Simulation summary

low-density amorphous InGaZnO4 (5.53 g/cm³), O atom (bonded to 2 In, 1 Ga and 1 Zn; 2.99 Å from the defect) at an O vacancy holding one H (charge -1; as H on metal; the missing O was bonded to 1 In, 1 Ga and 1 Zn; nearest metals Ga at 1.8 Å, Zn at 1.9 Å, In at 2.6 Å, Ga at 2.8 Å and Ga at 3.4 Å)
functional: HSE06 on r²SCAN geometries
remark: such values missed their lab check; a learned potential made the glass; metals trap two of the electrons, and in HSE06 such forms are almost never as stable as charge +1
electric quadrupole coupling constant C_Q of the O-17 nucleus: -2.14 MHz